orthorhombic Mn2V2O7 [Fdd2] was studied in r2SCAN+U (remark: not an altermagnet, but too close in energy to one to be ranked), where its current spin polarization P (maximized over direction) equals 0.00 %, its maximum altermagnetic spin splitting equals 0.00 eV and its mean altermagnetic spin-splitting energy ⟨ΔE⟩ equals 0.000 eV.